Calculated properties

Co3Fe [I4/mmm, #139]; DFT (r2SCAN); Vzz(Fe) -0.50 ×10²¹ V/m²; Fe quadrupolar asymmetry parameter ηQ 0.00
PtCoV6 [Pm-3, #200]; DFT (r2SCAN); Vzz(V) 1.99 ×10²¹ V/m²; V quadrupolar asymmetry parameter ηQ 0.29; V quadrupolar coupling magnitude 2.50 MHz; frequency of the uppermost V NQR line 0.530 MHz; Vzz(Co) 0.00 ×10²¹ V/m²; Vzz(Pt) 0.00 ×10²¹ V/m²
C22H24CuN4O4 [P-1]; r2SCAN+rVV10; Vzz(Cu) -5.39 ×10²¹ V/m²; Cu quadrupolar asymmetry parameter ηQ 0.86; Cu quadrupolar coupling magnitude 28.6 MHz; frequency of the uppermost Cu NQR line 16.0 MHz
AgPdMgBa [R3m, #160]; DFT (r2SCAN); Vzz(Ag) 8.99 ×10²¹ V/m²; Ag quadrupolar asymmetry parameter ηQ 0.00
Ir4Sc5La [P4/mmm, #123]; DFT (r2SCAN); Vzz(La) -18.0 ×10²¹ V/m²; La quadrupolar asymmetry parameter ηQ 0.00; La quadrupolar coupling magnitude 89.4 MHz; frequency of the uppermost La NQR line 19.2 MHz
MgCe2K2Se6 [C2/m, #12]; r2SCAN+rVV10; Vzz(K) -1.46 ×10²¹ V/m²; K quadrupolar asymmetry parameter ηQ 0.03; K quadrupolar coupling magnitude 2.14 MHz; frequency of the uppermost K NQR line 1.07 MHz; Vzz(Ce) 5.85 ×10²¹ V/m²; Ce quadrupolar asymmetry parameter ηQ 0.04
C14H8CuF4O5 [P-1, #2]; r2SCAN+rVV10; Vzz(Cu) -15.9 ×10²¹ V/m²; Cu quadrupolar asymmetry parameter ηQ 0.01; Cu quadrupolar coupling magnitude 84.7 MHz; frequency of the uppermost Cu NQR line 42.4 MHz
BaVSi2O7 [Cmcm]; r2SCAN+U; Vzz(Ba) -9.10 ×10²¹ V/m²; Ba quadrupolar asymmetry parameter ηQ 0.01; Ba quadrupolar coupling magnitude 51.9 MHz; frequency of the uppermost Ba NQR line 26.0 MHz; Vzz(V) 8.02 ×10²¹ V/m²; V quadrupolar asymmetry parameter ηQ 0.06
AgIrF6 [R-3]; DFT (r2SCAN); Vzz(Ag) 2.59 ×10²¹ V/m²; Ag quadrupolar asymmetry parameter ηQ 0.65; Vzz(F) 17.9 ×10²¹ V/m²; F quadrupolar asymmetry parameter ηQ 0.43
GaZrSb [Fdd2, #43]; DFT (r2SCAN); Vzz(Zr) -2.56 ×10²¹ V/m²; Zr quadrupolar asymmetry parameter ηQ 0.08; Zr quadrupolar coupling magnitude 10.9 MHz; frequency of the uppermost Zr NQR line 3.27 MHz; Vzz(Ga) -7.20 ×10²¹ V/m²; Ga quadrupolar asymmetry parameter ηQ 0.69
In2AuHf3 [P4/mmm, #123]; DFT (r2SCAN); Vzz(In) -14.4 ×10²¹ V/m²; In quadrupolar asymmetry parameter ηQ 0.00; In quadrupolar coupling magnitude 269 MHz; frequency of the uppermost In NQR line 44.9 MHz
Fe5Zn4 [I4/mmm]; DFT (r2SCAN); Vzz(Zn) -2.18 ×10²¹ V/m²; Zn quadrupolar asymmetry parameter ηQ 0.68; Zn quadrupolar coupling magnitude 6.44 MHz; frequency of the uppermost Zn NQR line 1.80 MHz
Ba2MgGa3Sn4 [P-4m2]; DFT (r2SCAN); Vzz(Ba) 1.48 ×10²¹ V/m²; Ba quadrupolar asymmetry parameter ηQ 0.26; Ba quadrupolar coupling magnitude 8.43 MHz; frequency of the uppermost Ba NQR line 4.26 MHz; Vzz(Mg) -0.25 ×10²¹ V/m²; Mg quadrupolar asymmetry parameter ηQ 0.00
CuPd4La2As3 [P-4m2, #115]; DFT (r2SCAN); Vzz(La) -0.43 ×10²¹ V/m²; La quadrupolar asymmetry parameter ηQ 0.50; La quadrupolar coupling magnitude 2.16 MHz; frequency of the uppermost La NQR line 0.452 MHz; Vzz(Cu) 3.38 ×10²¹ V/m²; Cu quadrupolar asymmetry parameter ηQ 0.00
ordered WTe1.5Se0.5 [P-6m2, #187]; r2SCAN+rVV10; Vzz(Se) -11.0 ×10²¹ V/m²; Se quadrupolar asymmetry parameter ηQ 0.00
Bi2CdBa [I4/mmm, #139]; r2SCAN+rVV10; Vzz(Ba) 1.21 ×10²¹ V/m²; Ba quadrupolar asymmetry parameter ηQ 0.00; Ba quadrupolar coupling magnitude 6.93 MHz; frequency of the uppermost Ba NQR line 3.46 MHz; Vzz(Cd) -2.75 ×10²¹ V/m²; Cd quadrupolar asymmetry parameter ηQ 0.00
VRb4F6 [R-3c, #167]; r2SCAN+U; Vzz(V) 0.102 ×10²¹ V/m²; V quadrupolar asymmetry parameter ηQ 0.00; V quadrupolar coupling magnitude 0.128 MHz; frequency of the uppermost V NQR line 0.027 MHz; Vzz(F) 4.14 ×10²¹ V/m²; F quadrupolar asymmetry parameter ηQ 0.16
Zn3Mn2V4C3 [C2/c, #15]; DFT (r2SCAN); Vzz(Mn) -1.04 ×10²¹ V/m²; Mn quadrupolar asymmetry parameter ηQ 0.97; Mn quadrupolar coupling magnitude 8.32 MHz; frequency of the uppermost Mn NQR line 2.21 MHz
YKC8O8 [P4/mcc, #124]; DFT (r2SCAN); Vzz(K) 2.43 ×10²¹ V/m²; K quadrupolar asymmetry parameter ηQ 0.00; K quadrupolar coupling magnitude 3.55 MHz; frequency of the uppermost K NQR line 1.77 MHz; Vzz(Y) 3.98 ×10²¹ V/m²; Y quadrupolar asymmetry parameter ηQ 0.00
SnScCuTe3 [C2/m, #12]; r2SCAN+rVV10; Vzz(Cu) 1.08 ×10²¹ V/m²; Cu quadrupolar asymmetry parameter ηQ 0.53; Cu quadrupolar coupling magnitude 5.74 MHz; frequency of the uppermost Cu NQR line 3.00 MHz; Vzz(Sc) 0.91 ×10²¹ V/m²; Sc quadrupolar asymmetry parameter ηQ 0.09
HgSrNa2Sb2 [Pmc21, #26]; r2SCAN+rVV10; Vzz(Sr) 1.99 ×10²¹ V/m²; Sr quadrupolar asymmetry parameter ηQ 0.44; Sr quadrupolar coupling magnitude 14.6 MHz; frequency of the uppermost Sr NQR line 2.40 MHz
iron(III) phosphite [P63/m, #176]; r2SCAN+U; Vzz(Fe) 0.85 ×10²¹ V/m²; Fe quadrupolar asymmetry parameter ηQ 0.00; Vzz(H) 1.77 ×10²¹ V/m²; H quadrupolar asymmetry parameter ηQ 0.01; H quadrupolar coupling magnitude 0.123 MHz; frequency of the uppermost H NQR line 0.092 MHz
NiSc2Si [Amm2, #38]; DFT (r2SCAN); Vzz(Ni) 5.52 ×10²¹ V/m²; Ni quadrupolar asymmetry parameter ηQ 0.31; Ni quadrupolar coupling magnitude 21.6 MHz; frequency of the uppermost Ni NQR line 11.0 MHz; Vzz(Si) 2.69 ×10²¹ V/m²; Si quadrupolar asymmetry parameter ηQ 0.05
SnMgFr2 [Cmcm, #63]; DFT (r2SCAN); Vzz(Fr) -11.6 ×10²¹ V/m²; Fr quadrupolar asymmetry parameter ηQ 0.19; Vzz(Mg) -4.03 ×10²¹ V/m²; Mg quadrupolar asymmetry parameter ηQ 0.14; Mg quadrupolar coupling magnitude 19.4 MHz; frequency of the uppermost Mg NQR line 5.79 MHz